First-principles data

PBEsol predicts that Ba2CaHf3O9 (P-3m1) has a formation energy of -3.36 eV/atom. SevenNet-0 (machine-learned potential) gives PdZrP2 (P4/nmm) a lowest optical phonon at the zone centre (negative if imaginary) of -52.89 cm⁻¹. revPBE+D3(BJ) predicts that Sn2Ge2SSe7 (Cm) (+3% [001] uniaxial strain, lateral dimensions fixed) (remark: doubtful: so small a gap may close between the k-points) has a computed band gap of 0.06 eV. LDA predicts that TiMo2PtTe8 (Pmm2) has a density of states within about 0.4 eV of the Fermi level of 0.274 states/eV per atom. optB88-vdW predicts that ScGaAl2P4 (P4/mmm) (+3% biaxial strain parallel to (001)) has a density of states within about 0.2 eV of the Fermi level of 0.291 states/eV per atom. PBE predicts that Mg5ZnO6 (C2/m) (+1.5% biaxial strain parallel to (010)) has a computed band gap of 3.27 eV. MACE-MPA-0+D3(BJ) (machine-learned potential) predicts that Hf2TiSnS8 (Cm) (-1.5% biaxial strain parallel to (100)) has a volume of 20.7 Å³/atom. PBE gives CsCl-type ZrRu (at 12 GPa) a computed band gap of 0.00 eV. LDA gives Mg4NSbBr2 (I-4m2) a formation energy of -0.80 eV/atom. HSE06@PBE gives ordered Ge0.5Si0.5O2 (Pc) a computed smallest direct gap of 6.219 eV. PET-MAD-S 1.6 (machine-learned potential) predicts that SnPbSi (P3m1) has a lowest optical phonon at the zone centre (negative if imaginary) of 23.20 cm⁻¹. mBJ predicts that CuInSTe (I212121) has a computed band gap of 0.41 eV. PBEsol predicts that CsCl-type CaPd (Pm-3m) has a lattice constant a of 3.477 Å, a density of 5.790 g/cm³ and a mean distance to the nearest neighbour of 3.011 Å. In experiments on CaPd (Pm-3m), a = 3.518 Å (cP2). LDA predicts that Pt2Re2Se7Te (Pm) has a density of states within about 0.4 eV of the Fermi level of 0.591 states/eV per atom. PBEsol predicts that MgZnSn2O6 (R3) (+1.5% biaxial strain in the (0001) plane) has an electron effective mass of 0.23 m_e. PBEsol gives Ag2CuSn (Pm) a formation energy of 0.02 eV/atom.